Simulation summary

formula  system  functional  remark  distance the Ga atom is displaced outwards [Å]
bare β-Ga2O3(010)  top Ga atom (originally bonded to 3 O) carrying 3 Cl and 1 CO (the surface has 3 H on its O atoms), 1.37 nm² cell  r2SCAN+rVV10  a state may be metastable; the surface is metastable, as it has a lower form  1.82